PdSnSe4 [P2/c], carriers: electrons, per-atom: 0.05 by r2SCAN meta-GGA -> r2SCAN-calculated critical temperature for superconductivity at an electron doping level of 0.05 per atom 2.4 K, Tc (anisotropic, r2SCAN, 0.05 e⁻/atom doping) 2.7 K, λ (r2SCAN, electron doping of 0.05 e/atom) 0.55, r2SCAN logarithmically averaged phonon energy ħω_log with 0.05 added electrons per atom 13.0 meV
W2MoSe4S2 [R3m], carriers: electrons, per-atom: 0.05 by r2SCAN meta-GGA -> r2SCAN-calculated critical temperature for superconductivity at an electron doping level of 0.05 per atom 9.7 K, Tc (anisotropic, r2SCAN, 0.05 e⁻/atom doping) 9.8 K, λ (r2SCAN, electron doping of 0.05 e/atom) 1.01, r2SCAN logarithmically averaged phonon energy ħω_log with 0.05 added electrons per atom 11.9 meV
SrCaTaN3 [Cc], carriers: electrons, per-atom: 0.05 by r2SCAN meta-GGA -> r2SCAN-calculated critical temperature for superconductivity at an electron doping level of 0.05 per atom 13.9 K, Tc (anisotropic, r2SCAN, 0.05 e⁻/atom doping) 14.6 K, λ (r2SCAN, electron doping of 0.05 e/atom) 1.31, r2SCAN logarithmically averaged phonon energy ħω_log with 0.05 added electrons per atom 11.9 meV
BaCaTaN3 [Cc], carriers: electrons, per-atom: 0.05 by r2SCAN meta-GGA -> r2SCAN-calculated critical temperature for superconductivity at an electron doping level of 0.05 per atom 10.3 K, Tc (anisotropic, r2SCAN, 0.05 e⁻/atom doping) 10.9 K, r2SCAN logarithmically averaged phonon energy ħω_log with 0.05 added electrons per atom 17.3 meV